Computed values

We ran r2SCAN on Ni2Zn3Si [Fd-3m, #227] and found that its shortest Ni–Si distance is 2.31 angstrom and its shortest Ni–Zn distance is 2.46 angstrom. When C24H28N4O14 [P1] is calculated with r2SCAN+rVV10, the energy separation between the two highest valence bands is 0.36 eV. We ran r2SCAN on EuPtAs [I41md, #109] and found that its partial DOS of Eu 5d states at EF per eV and Eu atom is 0.22, its partial DOS of Eu 4f states at EF per eV and Eu atom is 1.28, its partial DOS of Pt 5d states at EF per eV and Pt atom is 0.25, its partial DOS of As 4s states at EF per eV and As atom is 0.017 and its partial DOS of As 4p states at EF per eV and As atom is 0.35. We ran HSE06 on TlEuCl3 [Cmcm, #63] and found that its theoretical VBM–CBM gap is 2.5 eV. We ran r2SCAN on Sc2VCo5B2 [P4/mbm, #127] and found that its volume dependence of the magnetic moment, ∂ln m/∂ln V is 2.43 and its incompressibility K is 197 GPa. When ordered Cs1.5Rb0.5NpTe3 [C2/m, #12] is calculated with r2SCAN+rVV10, the heat of formation is -1.2 eV/atom. When KSr2IrH8 [P-3m1, #164] is calculated with r2SCAN, the hole effective mass mh* in the (001) plane is 0.49 m₀ and the hole mass parallel to the c-axis is 1.1 m₀. When ScFe2Ga [Pmma] is calculated with r2SCAN+SOC, the net spin magnetization is 0.80 T. We ran r2SCAN on ScTaB4 [P6/mmm, #191] and found that its electronic density of states N(EF) with SO coupling is 0.14 per eV per atom and its binding energy per atom relative to free atoms (SOC included) is 6.98 eV/atom. When Ca3N2 (α, anti-bixbyite, Ia-3) is measured, the band gap is 1.55 eV. We ran HSE06 on Ca3N2 [C2/m] and found that its theoretical VBM–CBM gap is 2.4 eV. We ran r2SCAN+U on CrVO3 [P1, #1] and found that its shortest Cr–O distance is 1.96 angstrom and its shortest V–O distance is 1.96 angstrom. Measurements on Al2O3 (phase not stated) find a cohesive energy of 3060 kJ/mol (enthalpy of atomization) and a density of 3.96 g/cm³ (298 K, fiber). When Al2O3 [C2/c] is calculated with r2SCAN, the E above hull is 44 meV atom⁻¹, the cohesive energy per atom is 6.41 eV/atom and the crystallographic density Dx is 3.68 g/cc. When Ca6AsP2Cl3 [C2/m, #12] is calculated with r2SCAN+rVV10 shifted to the HSE06 gap, the theoretical absorption edge offset above Eg is 0.24 eV, the E_onset (direct absorption, α = 10/μm) is 2.73 eV, the α_dir(589 nm) is 0.00 per μm and the theoretical maximum power conversion efficiency of a 0.5 μm thick solar cell from direct absorption is 12.5 %. We ran r2SCAN+rVV10 on Sr2Sn(Se4)(OH)6·6H2O [P-1] and found that its elastic constant C11 is 60.8 GPa, its elastic constant C12 is 30.3 GPa, its elastic constant C13 is 18.6 GPa, its elastic constant C22 is 63.4 GPa, its elastic constant C23 is 13.5 GPa and its elastic constant C33 is 65.4 GPa. We ran r2SCAN+rVV10 on Ba3SbO [Pm-3m, #221] and found that its shortest Ba–O distance is 2.69 angstrom and its shortest Ba–Sb distance is 3.80 angstrom. We ran r2SCAN on D019 Ti3In [P63/mmc, #194] and found that its occupation n_3d per Ti atom is 2.9, its occupied Ti 3d band center relative to the Fermi level is -1.05 eV, its occupation n_5s per In atom is 1.2, its occupied In 5s band center relative to the Fermi level is -6.18 eV, its occupation n_5p per In atom is 2.7 and its occupied In 5p band center relative to the Fermi level is -2.35 eV. When C12H12N2O5S [P-1, #2] is calculated with r2SCAN+rVV10, the ⟨q_Bader⟩(C) is 0.17 e, the ⟨q_Bader⟩(H) is 0.28 e, the ⟨q_Bader⟩(O) is -1.37 e, the ⟨q_Bader⟩(N) is -1.30 e and the ⟨q_Bader⟩(S) is 4.05 e. When Cs2TlCuBr5 [Cmc21, #36] is calculated with r2SCAN+U+rVV10, the shortest Cu–Br distance is 2.38 angstrom, the shortest Tl–Br distance is 2.90 angstrom and the shortest Cs–Br distance is 3.48 angstrom. We ran r2SCAN on Y4NiPd3 [Pm, #6] and found that its elastic constant C11 is 125 GPa, its elastic constant C12 is 86.9 GPa, its elastic constant C13 is 59.9 GPa, its elastic constant C22 is 121 GPa, its elastic constant C23 is 79.0 GPa and its elastic constant C33 is 105 GPa. When CsCeMnO3 [Cmcm, #63] is calculated with r2SCAN+U, the average volume per atom is 20 Å3/atom. When Na3PmAc2Te6 [C2/m, #12] is calculated with r2SCAN+rVV10, the density-of-states mass of conduction electrons is 1.1 m₀, the conduction-band effective DOS at room temperature is 2.7e+19 cm⁻³, the energy difference between the first and second conduction bands is 0.33 eV, the hole mass is 0.95 m₀, the DOS effective mass m*_DOS (holes) is 2.3 m₀ and the NV (300 K) is 8.6e+19 cm⁻³. When ZrPt9Sn2 [P4/mmm, #123] is calculated with r2SCAN, the unscreened Drude plasma energy is 1.99 eV, the lowest unscreened intraband plasma energy over electric-field directions is 1.75 eV, the energy of the lowest plasmon mode is 22.78 eV, the solar-weighted absorptance of an optically thick sample is 42 %, the daylight transmission at 10 nm thickness is 11 % and the hyperbolic window width is 0.00 eV. We ran r2SCAN on YbOsO3 [Cmcm, #63] and found that its shortest Os–O distance is 1.99 angstrom and its shortest Yb–O distance is 2.31 angstrom. We ran r2SCAN on La2YScO6 [P21/c, #14] and found that its hole effective mass mh* at 11° from [100] is 2.6 m₀, its hole eff. mass (b direction) is 3.1 m₀ and its hole effective mass at 11° from the normal to the ab plane is 4.1 m₀.